1. La₂Rh₃AuAs₄ in P-4m2: r2SCAN mean interband ε2 from 800 to 2500 nm 27
2. YSc₂PdO in P4/mmm: r2SCAN mean interband ε2 from 800 to 2500 nm 23
3. Ag₃Zn₂ in Fdd2: r2SCAN mean interband ε2 from 800 to 2500 nm 34
4. Ca₃Rh₂Pd₂As₄ in P-3m1: r2SCAN mean interband ε2 from 800 to 2500 nm 20
5. Sr2CuGe2Si in Fmmm: r2SCAN mean interband ε2 from 800 to 2500 nm 13
6. Ti₄GaAs in P4/mcc: r2SCAN mean interband ε2 from 800 to 2500 nm 35
7. La₆IrSe₃S₂ in C2/m: r2SCAN+rVV10 mean interband ε2 from 800 to 2500 nm 21
8. Hf2Au6Ga in C2/m: r2SCAN mean interband ε2 from 800 to 2500 nm 34
9. MgNbCo₂ in P4/mmm: r2SCAN mean interband ε2 from 800 to 2500 nm 23
10. SrRuIrGe2 in I-4m2: r2SCAN mean interband ε2 from 800 to 2500 nm 14
11. ScTa₄Mn₅ in P4/mmm: r2SCAN mean interband ε2 from 800 to 2500 nm 31
12. Cu₂SbSe₃ in C2/m: r2SCAN+rVV10 mean interband ε2 from 800 to 2500 nm 9.1
13. Nb₂GaC in R3m: r2SCAN mean interband ε2 from 800 to 2500 nm 19
14. Sc₅SnSe₄ in I4/m: r2SCAN mean interband ε2 from 800 to 2500 nm 6.4
15. B8 BeTe: r2SCAN mean interband ε2 from 800 to 2500 nm 1.0
16. Y3BiSe2 in P-3m1: r2SCAN+rVV10 mean interband ε2 from 800 to 2500 nm 18
17. Ti8Mo2Ir in C2/m: r2SCAN mean interband ε2 from 800 to 2500 nm 47
18. Ti₃Fe₂Sn₃ in P-62m: r2SCAN mean interband ε2 from 800 to 2500 nm 48
19. Hf₄GaC₃ in P6₃/mmc: r2SCAN mean interband ε2 from 800 to 2500 nm 23
20. MgTiIr2 in P4/mmm: r2SCAN mean interband ε2 from 800 to 2500 nm 36
21. ZrTaAg in P4/nmm: r2SCAN mean interband ε2 from 800 to 2500 nm 27
22. Y₂Ir₂Sn in C2/c: r2SCAN mean interband ε2 from 800 to 2500 nm 32
23. Ba₂InGa in Amm2: r2SCAN mean interband ε2 from 800 to 2500 nm 24
24. Sr3Sn4 in Immm: r2SCAN mean interband ε2 from 800 to 2500 nm 13
25. NbWIr₆ in P-6m2: r2SCAN mean interband ε2 from 800 to 2500 nm 29
26. HfTiPd₄Al₂ in P-6m2: r2SCAN mean interband ε2 from 800 to 2500 nm 22
27. YPd₈P₂ in C2/m: r2SCAN mean interband ε2 from 800 to 2500 nm 43
28. NiPd₄Cu₅ in P4/mmm: r2SCAN mean interband ε2 from 800 to 2500 nm 33
29. BaPtBi in C2/m: r2SCAN+rVV10 mean interband ε2 from 800 to 2500 nm 13
30. HfTa₂AlC₂ in P6₃/mmc: r2SCAN mean interband ε2 from 800 to 2500 nm 20
31. Sc₂MnPdC in P4/mmm: r2SCAN mean interband ε2 from 800 to 2500 nm 26
32. Dy₃Cu₄Sn₄ in Immm: r2SCAN mean interband ε2 from 800 to 2500 nm 22